{"compound": "triclinic Ni₂Cu₁₃", "space_group": "P-1", "method": "DFT (r2SCAN)", "cell volume per atom [Å³ per atom]": 11.3}
{"compound": "Co4Ni", "space_group": "I4/m", "method": "hybrid DFT (HSE06)", "remark": "doubtful: the cell isn't fully relaxed", "cell volume per atom [Å³ per atom]": 11.5}